Calculated properties

## orthorhombic Cs2 Mg1 Si1 (space group Cmcm)
PET-OMat-S (machine-learned potential) results
volume: 42.9 Å3/atom